Task: estimate the G₀W₀@r2SCAN result for Li₂BeSiS₄ in Pmn2₁, No. 31.
Answer: smallest direct bandgap in single-shot GW (G₀W₀) with spin–orbit effects 4.82 eV and calculated G₀W₀+SOC gap difference Eg(direct) − Eg(fundamental) 0.00 eV

Task: estimate the G₀W₀@r2SCAN (with r2SCAN's spin-orbit coupling added) result for Y₂(CO₃)₂(SO₄) in P2₁2₁2, No. 18.
Answer: smallest direct bandgap in single-shot GW (G₀W₀) with spin–orbit effects 8.93 eV and calculated G₀W₀+SOC gap difference Eg(direct) − Eg(fundamental) 0.00 eV

Q: What does G₀W₀@r2SCAN (without spin-orbit coupling, for such light atoms) give for PbFCl-type CaHCl in P4/nmm?
A: The smallest direct bandgap in single-shot GW (G₀W₀) with spin–orbit effects is 6.40 eV and the calculated G₀W₀+SOC gap difference Eg(direct) − Eg(fundamental) is 0.00 eV.

Task: estimate the G₀W₀@r2SCAN (with r2SCAN's spin-orbit coupling added) result for Sr2OI2 in Ibam.
Answer: smallest direct bandgap in single-shot GW (G₀W₀) with spin–orbit effects 5.14 eV and calculated G₀W₀+SOC gap difference Eg(direct) − Eg(fundamental) 0.00 eV

Q: What does G₀W₀@r2SCAN (with r2SCAN's spin-orbit coupling added) give for NaGeNbO₅ in Cc, No. 9?
A: The smallest direct bandgap in single-shot GW (G₀W₀) with spin–orbit effects is 5.46 eV and the calculated G₀W₀+SOC gap difference Eg(direct) − Eg(fundamental) is 0.00 eV.

Task: estimate the G₀W₀@r2SCAN (with r2SCAN's spin-orbit coupling added) result for LiSbSe₂ in P3̄m1, No. 164.
Answer: smallest direct bandgap in single-shot GW (G₀W₀) with spin–orbit effects 1.09 eV and calculated G₀W₀+SOC gap difference Eg(direct) − Eg(fundamental) 0.02 eV

Task: estimate the G₀W₀@r2SCAN (with r2SCAN's spin-orbit coupling added) result for GaSi₃P in Pmn2₁, No. 31.
Answer: smallest direct bandgap in single-shot GW (G₀W₀) with spin–orbit effects 1.64 eV and calculated G₀W₀+SOC gap difference Eg(direct) − Eg(fundamental) 0.08 eV

Task: estimate the G₀W₀@r2SCAN (with r2SCAN's spin-orbit coupling added) result for CsSbSe₂ in C2/c, No. 15.
Answer: smallest direct bandgap in single-shot GW (G₀W₀) with spin–orbit effects 2.72 eV and calculated G₀W₀+SOC gap difference Eg(direct) − Eg(fundamental) 0.00 eV